DFT results

We ran r2SCAN+rVV10 on a Hg₂PoSe(101̄) slab (P2/m, #10) and found that its work function is 4.86 eV.
We ran DFT-r2SCAN on a Cs₂CrTe₂(110) slab (Ibam, #72) and found that its work function is 1.77 eV.
When a tr3-calcium disilicide(202̄5) slab is calculated with r2SCAN+rVV10, the work function is 3.84 eV.
We ran DFT-r2SCAN on a Pd₆SiSb₂(101̄0) slab (P6̄2m, #189) and found that its work function is 4.67 eV.
We ran DFT-r2SCAN on a ThReCo(103) slab (Imma, #74) and found that its work function is 3.57 eV.
When a Ta₃N(101̄0) slab (R3̄c, #167) is calculated with DFT-r2SCAN, the work function is 3.72 eV.
When a Ba₂BiCdO₆(101) slab (I4/m, #87) is calculated with DFT-r2SCAN, the work function is 4.29 eV.
We ran DFT-r2SCAN on the (112̄2) face of HoGa₂ (holmium digallide) (P6/mmm, #191) and found that its work function is 4.09 eV.
We ran DFT-r2SCAN on the (112̄1) face of NbGe₂ (niobium digermanide) (P6₂22, #180) and found that its work function is 4.32 eV.
We ran DFT-r2SCAN on a Sc₆N₅(101̄) slab (C2/m, #12) and found that its work function is 2.50 eV.
When a Fe₂Ni(011̄1) slab (P3̄m1, #164) is calculated with DFT-r2SCAN, the work function is 4.87 eV.
We ran DFT-r2SCAN on a C15 KBi₂(331) slab and found that its work function is 3.09 eV.
We ran DFT-r2SCAN on a Nb₇Bi(201) slab (Pm3̄, #200) and found that its work function is 3.78 eV.
We ran r2SCAN+rVV10 on the (100) surface of TiNb2 (P21/m) and found that its work function is 3.59 eV.
We ran DFT-r2SCAN on a MgHg₂(112) slab (P4/nmm, #129) and found that its work function is 3.96 eV.
When an ErHg₂In(110) slab (Fm3̄m, #225) is calculated with DFT (LDA), the work function is 4.39 eV.
We ran DFT-r2SCAN on a Mg₄P₆ON₁₂(110) slab (I4̄3m, #217) and found that its work function is 5.60 eV.
We ran DFT-r2SCAN on an O3-NaTiO₂(0001) slab (R3̄m, #166) and found that its work function is 2.85 eV.
We ran DFT (LDA) on an ErHg₂Cd(110) slab (Fm3̄m, #225) and found that its work function is 4.39 eV.
When an Os₂TiAl(221) slab (Fm3̄m, #225) is calculated with DFT-r2SCAN, the work function is 4.51 eV.
When a Ta₅GaSn₂(100) slab (I4/mcm, #140) is calculated with DFT-r2SCAN, the work function is 3.79 eV.
We ran DFT-PBEsol on a Sc₃As₂S(130) slab (Immm, #71) and found that its work function is 3.60 eV.
When the (20-21) surface of ScTi2Ru3 (P-3m1) is calculated with DFT-r2SCAN, the work function is 3.40 eV.
When the (100) surface of GeSi3 (Pna21) is calculated with DFT-r2SCAN, the work function is 4.82 eV.